First-principles data

compound & symmetry & functional & remark & energy of mixing from Ga3AlAs4 and Ga3AlSb4 in the Pm structure [meV/atom] \\
\hline
AlGa$_3$Sb$_3$As & Pm & LAK & doubtful: it includes the strain energy of another functional's geometry & 35.72 \\
AlGa$_3$Sb$_2$As$_2$ & Pm & LDA & doubtful: it includes the strain energy of another functional's geometry & 17.76 \\